Calculated properties

CsK2BiI6 (space group R3) by r2SCAN+rVV10 -> electrons per atom (filled shells, Bi 6p) 2.2, electrons per atom (filled shells, I 5p) 5.5, band centre from the valence band top (filled shells, I 5p) -0.72 eV
Sc4GeC2S (space group P-6m2) by r2SCAN meta-GGA -> volume 16 Å³ per atom
RbMnBr2F (space group P4/mmm) by r2SCAN+U+rVV10 -> mean Bader basin volume (Rb) 26.1 Å³, mean Bader basin volume (Mn) 11.7 Å³, mean Bader basin volume (Br) 35.0 Å³, mean Bader basin volume (F) 16.5 Å³
Al$_{2}$NbTa (space group P4/mmm) by r2SCAN meta-GGA (remark: elastically unstable) -> density 8.19 g/cm³